DFT results

With r²SCAN ΔSCF on r²SCAN+rVV10 geometries, we obtain for a Cl atom (bonded to 3 Ru of the surface) of the adsorbed product of the step MoO2Cl2 → MoO2Cl* + Cl* on pristine ruthenium (0001) substrate (θ = 0.99 nm⁻²) (remark: not checked against measurements; the product may have lower forms) a Cl 2p3/2 core-electron binding energy shift (ΔCEBE) relative to Cl bound to Mo in an isolated MoO₂Cl₂ molecule once the adsorbate-free substrate's work function is added of -2.71 eV, an initial-state term of ΔEB(Cl 2p3/2) relative to Cl attached to Mo in MoO₂Cl₂ gas, after adding the work function Φ of the adsorbate-free surface of 0.30 eV and a final-state term of ΔBE(Cl 2p3/2) vs. Cl bonded to Mo in gas-phase MoO₂Cl₂, after adding the work function Φ of the adsorbate-free surface of -3.01 eV.